Computed values

With HSE06 hybrid DFT, we obtain for the complex formed by a nitrogen atom occupying a carbon lattice site and a vacancy on the carbon sublattice in 4H-SiC (4H polytype, charge 0, spin 1/2, on the hexagonal site of C and the quasi-cubic site of C, about Cs symmetry, nucleus: C with 4 Si at 1.87 to 1.90 Å, 1.88 Å from the atom with the most spin, mean of 2 alike) a principal ¹³C hyperfine value (smallest in size) of 15.7 MHz, a principal ¹³C hyperfine value (middle in size) of 15.9 MHz, a principal ¹³C hyperfine value (largest in size) of 37.5 MHz and a core-polarization part of the isotropic ¹³C hyperfine coupling of -7.66 MHz.